When RbK2Mn2F7 (I4/mmm) is calculated with r2SCAN+U, the nearest neighbours (Mn–F) is 2.08 Å, the nearest neighbours (K–F) is 2.57 Å and the nearest neighbours (Rb–F) is 2.98 Å. We ran DFT-r2SCAN on huntite-type yttrium gallium borate and found that its nearest neighbours (B–O) is 1.37 Å, its nearest neighbours (Ga–O) is 1.93 Å and its nearest neighbours (Y–O) is 2.33 Å. We ran DFT-r2SCAN on monoclinic Tb₃ONSe₂ (#12) and found that its nearest neighbours (Tb–N) is 2.17 Å, its nearest neighbours (Tb–O) is 2.28 Å and its nearest neighbours (Tb–Se) is 2.84 Å. When tetragonal CaMg₃₀VO₃₂ (#123) is calculated with r2SCAN+U, the nearest neighbours (Mg–O) is 2.01 Å, the nearest neighbours (V–O) is 2.14 Å and the nearest neighbours (Ca–O) is 2.22 Å. We ran DFT-r2SCAN on KSmPdO3 (C2/m) and found that its nearest neighbours (Pd–O) is 1.98 Å, its nearest neighbours (Sm–O) is 2.30 Å and its nearest neighbours (K–O) is 2.64 Å. When La2CuSbS5 (Ima2) is calculated with DFT-r2SCAN, the nearest neighbours (Cu–S) is 2.22 Å, the nearest neighbours (Sb–S) is 2.48 Å and the nearest neighbours (La–S) is 2.90 Å. We ran DFT-r2SCAN on tetragonal Ti₅S₄ (#87) and found that its nearest neighbours (Ti–S) is 2.46 Å. When cubic NaBa₄Bi₃O₁₂ (#229) is calculated with DFT-r2SCAN, the nearest neighbours (Bi–O) is 2.00 Å, the nearest neighbours (Na–O) is 2.28 Å and the nearest neighbours (Ba–O) is 3.03 Å. We ran DFT-r2SCAN on monoclinic iridium ditelluride (#12) and found that its nearest neighbours (Ir–Te) is 2.61 Å. We ran DFT-r2SCAN on tetragonal ordered Mg₀.₅Cd₀.₅S (#115) and found that its nearest neighbours (Mg–S) is 2.45 Å and its nearest neighbours (Cd–S) is 2.54 Å. We ran DFT-r2SCAN on trigonal thallium aluminum molybdate (#164) and found that its nearest neighbours (Mo–O) is 1.72 Å, its nearest neighbours (Al–O) is 1.89 Å and its nearest neighbours (Tl–O) is 2.99 Å. We ran r2SCAN+rVV10 on orthorhombic indium(III) selenide (#44) and found that its nearest neighbours (In–Se) is 2.52 Å.